{"formula": "gas-phase reaction AlMe2(hfac) → AlMe2 + hfac", "case": "hfac: hexafluoroacetylacetonato", "xc": "PBE0-D3(BJ)", "remark": "not checked against measurements", "bond dissociation enthalpy at 298 K [kJ/mol]": 567.1, "reaction entropy at 298 K and 1 bar [J/(mol K)]": 216}